DFT results

compound & space group & case & method & D(E) averaged from about 0.2 eV below to about 0.2 eV above E$_{F}$ [states/eV per atom] \\
\hline
PbLu$_{2}$Cl$_{2}$ & R$\bar{3}$m, no. 166 & two-dimensional structure, layer count 2 & DFT (LDA) & 0.209 \\
Zn$_{2}$Rh$_{2}$Mg & - & slab model of the (100) surface, film thickness ~14 Å, plane indexed on the ordered lattice, Cd replacing the outermost Zn atoms & vdW-DF-cx & 0.463 \\
Al$_{2}$Cu$_{2}$Ag$_{3}$ & R3m, no. 160 & - & HLE17 & 0.287 \\
Au$_{3}$Lu & - & slab model of the (100) surface, ≈7 Å thick, Au → Cu substitution at the outermost Au sites & DFT-HSE06 & 0.360 \\